crystal, case, functional, remark, C IAO charge (ground state) [e]
SiO2/4H-SiC (polar faces), C atom (bonded to 1 C at 1.52 Å and 3 Si at 1.97 to 1.98 Å; 1.6 Å from the defect's centre; 3.2 Å into the 4H-SiC from the interface at the C face (000-1) of 4H-SiC) at a Si vacancy (charge +2; 3.8 Å into the 4H-SiC from the interface at the C face (000-1) of 4H-SiC) in a stack, hybrid DFT (HSE06), one small model of the interface; atoms move off their sites, -0.71